Within TASK, Al3Ga2P3Sb2 (Imm2) (remark: doubtful) is found to have an electron effective mass m* of 0.39 m_0.
Within r2SCAN+rVV10, Y3Pt2Ni (P21/m) is found to have an average DOS within approximately ±0.4 eV of the Fermi level of 0.618 states/eV per atom.
The (001) surface plane of Co2Rh (P4/nmm) (10.4 Å thick film) was studied in DFT (PBEsol), where its average nearest-neighbour interatomic distance equals 2.470 angstrom, its film thickness t from the outermost nuclear positions equals 8.379 angstrom and its minimum interatomic distance equals 2.414 angstrom.
A sheet of GeSSe (P21/c) (2 layers) was studied in r2SCAN+D3(BJ), where its electron affinity equals 3.95 eV.
LaMn6Sn4Ge2 (P6/mmm) was studied in DFT-LDA (remark: doubtful: it includes the strain energy of another functional's geometry), where its E_f equals -0.11 eV atom⁻¹.
V8Mo3WNi4 (I4/mmm) was studied in r2SCAN meta-GGA, where its computed energy gap equals 0.00 eV.
Within HSE06 hybrid DFT, AlB2PAs2 (Imm2) is found to have an atomic volume of 15.7 Å³ per atom.
AlGa2InO6 (C2/c) was studied in DFT (PBEsol), where its Debye characteristic temperature from elastic data equals 536.5 K.